inverse spinel MgIn2S4 [#74], at the r²SCAN equilibrium geometry by DD-r2SCANH with spin-orbit coupling -> computed band gap 2.44 eV